Crystal	Symmetry	Case	Theory	Remark	Energy relative to the P3m1 order with 17% unlike pairs [meV/atom]
ordered AlAs0.5P0.5	R3m	-	GFN1-xTB (tight binding)	-	-11.42
ordered InP0.5As0.5	P3m1	P3m1 order with 33% unlike pairs	DFT-HSE06	doubtful: it includes the strain energy of another functional's geometry	0.127
ordered Ga0.5Al0.5N	P3m1	P3m1 order with 33% unlike pairs	DFT (LDA)	doubtful: it includes the strain energy of another functional's geometry	0.804
Al2GaN3	P3m1	P3m1 order with 33% unlike pairs	MACE-MPA-0+D3(BJ) (machine-learned potential)	-	1.697
AlGa2N3	P63mc	-	PET-OMAD-S (machine-learned potential)	-	0.292
Zn2MgO3	P63mc	-	BLYP	-	-2.669
ordered InSe0.75S0.25	P3m1	P3m1 order with 0% unlike pairs	DFT-HSE06	doubtful: it includes the strain energy of another functional's geometry	0.139
Al2Sc3YN6	P3m1	P3m1 order with 25% unlike pairs	revTPSS	doubtful: it includes the strain energy of another functional's geometry	1.483
ZnMg2O3	P3m1	P3m1 order with 33% unlike pairs	rigid-ion Morse (force field)	-	-0.165
CuPt-ordered GaP0.5As0.5	R3m	-	DFT-PBEsol	-	0.168